When a 2D form of 1T-HfSe2 (N = 5 layers) is calculated with HSE06@PBE, the calculated Eg is 1.1 eV. In the lab, bulk HfSe2 (P-3m1) shows a band gap of 1.13 eV.
We ran r2SCAN on the (110) surface of rock-salt CaO in Fm-3m (6.8 Å film) and found that its calculated Eg is 2.7 eV. As measured, bulk CaO (NaCl type, Fm-3m) has a band gap of 7.0 eV (approximate value).
We ran LDA on In4P3N in #215 (remark: doubtful: it includes the strain energy of another functional's geometry) and found that its ΔH_mix relative to InP (F-43m) and InN (F-43m) is 101.0 meV atom⁻¹.
We ran revPBE+U on the (010) face of TiCrO4 in #65 (d_slab = 13.0 Å) and found that its magnetic moment per atom is 0.3 μB/atom.
We ran PBEsol on HfSnO4 in #113 and found that its lattice parameter along the a axis is 4.800 Å and its lattice constant c is 6.441 Å.
When a neutral silicon vacancy in beta-Si3N4 in #176 (28-atom simulation cell) is calculated with PBE (remark: doubtful), the maximum local spin moment is 0.621 μ_B.
When the (010) face of BaCoMnGe2 in #43 (d_slab = 10.6 Å) is calculated with PBE (remark: doubtful), the specific surface energy is 1.0 J m⁻².
We ran HSEsol on a 2D form of InGaSe2 in #186 (number of layers: 1) and found that its calculated Eg (direct) is 2.502 eV.